Simulation summary

| Formula | Symmetry | Theory | Remark | Energy of mixing from SnSe2 and VSe2 in the P-3m1 structure [meV/atom] |
|---|---|---|---|---|
| monoclinic Se4 Sn1 V1 | No. 10 | LDA | doubtful: it includes the strain energy of another functional's geometry | 85.99 |